optB88-vdW//r²SCAN+rVV10 gives the reaction N-H* + SiMe(NMe2)3 → N-SiMe(NMe2)2* + HNMe2 (SiMe(NMe2)3 = tris(dimethylamino)(methyl)silane) on a-Si3N4 slab terminated by NH2 (4.3 nm⁻²) and NH (4.3 nm⁻²) (simulation cell cross-section 1.16 nm²) (remark: not checked against measurements; its edge-sharing tetrahedra may be unusually reactive; one patch of a glass that a learned potential made; the slab has a lower form) an energy of the adsorbed products relative to the separated reactants of -1.22 eV, a net reaction energy with reactants and products at infinite separation of -0.66 eV and an E_des of the gaseous product of 0.55 eV.
optB88-vdW//rev-vdW-DF2 predicts that the reaction Ru(acac)3* + O* → Ru(acac)2* + CH3C(O)2CHC(CH3)O* on Ru(10-11) (acac: acetylacetonate) (remark: this method puts whole depositions too far uphill; close to its periodic image, so may depend on the cell's size) has a Δ_rE for separately adsorbed species of 0.30 eV.
rev-vdW-DF2 predicts that the reaction Mo((CH3)3CN)* + O* → Mo(CH3C(CH2)(CH3)N)* + OH* on Mo(111) (remark: this method puts whole depositions too far uphill) has a Δ_rE for separately adsorbed species of 0.53 eV.
r²SCAN+rVV10//rev-vdW-DF2 predicts that the reaction Co(Cp)* + H* → Co* + CpH* on Al/Co-terminated CoAl(110) (remark: this method puts whole depositions too far uphill; the energy of spin polarization is rev-vdW-DF2's; the program warned about an electronic state; the slab's lower magnetic state isn't used) has a Δ_rE for separately adsorbed species of 0.94 eV.
optB88-vdW//rev-vdW-DF2 gives the reaction TiI4* + Si* → TiI3* + SiI* on Si-terminated TiSi(210) (axes b < c < a) (remark: this method puts whole depositions too far uphill) a Δ_rE for separately adsorbed species of 0.01 eV.
rev-vdW-DF2//r²SCAN+rVV10 gives the reaction SiCl3* + H* → SiCl2* + HCl(g) (elimination from an adsorbed fragment; the group's Cl leaves with the other site's H) at neighbouring atoms of two dimers in one row (Si-SiCl3 and Si-H) on otherwise H-covered Si(001)-2×1 (2.36 nm² cell) (remark: not checked against measurements) an E_rxn to the isolated products, best site sampled of 1.94 eV.
rev-vdW-DF2 predicts that the reaction Ti(N(CH3)2)(NH3)* → Ti(N(CH3)2)(NH2)* + H* on N/Ti-terminated TiN(100) (remark: this method puts whole depositions too far uphill) has a Δ_rE for separately adsorbed species of -0.77 eV.
rev-vdW-DF2 predicts that the reaction Cu(iPr-amd)* → Cu* + iPr-amd* on Al-terminated θ-CuAl2(001) (iPr-amd: N,N'-diisopropylacetamidinate) (remark: this method puts whole depositions too far uphill; the surface itself rearranges) has a Δ_rE for separately adsorbed species of -0.09 eV.
rev-vdW-DF2 gives chlorine-assisted abstraction CH3OH* + Cl* → CH3O* + HCl* on Ir(111) precovered with 7.8 Cl per nm² (cell cross-section 1.03 nm^2) (remark: not checked against measurements; the layer rearranges into a higher form than its reference, and a lower one may exist; the search may have missed a lower arrangement of the layer) a Δ_rE for separately adsorbed species of 1.01 eV.
rev-vdW-DF2 predicts that the reaction Si3H8* → SiH3SiHSiH3* + H* on Si-terminated hexagonal MoSi2(10-11) (remark: not checked against measurements) has a Δ_rE for separately adsorbed species of -1.16 eV.
RPBE//rev-vdW-DF2 predicts that (CH3)3CN* → CH3C(CH2)(CH3)N* + H* on the Si-terminated tetragonal WSi2(112) surface (remark: not checked against measurements) has a Δ_rE for separately adsorbed species of -0.52 eV.
r²SCAN+rVV10 gives the reaction [C6H6N]* + HfI4 → I* + [C6H6N]HfI3 at a full inhibitor layer of aniline (bound by aniline + OH* → C6H6N* + H2O; 4.2 per nm²) on amorphous HfO2 surface with an OH density of 6.7 nm⁻² (simulation cell cross-section 1.19 nm²) (remark: not checked against measurements; one patch of a glass that a learned potential made) an energy of the adsorbed products relative to the separated reactants of -0.46 eV and a net reaction energy with reactants and products at infinite separation of 0.34 eV.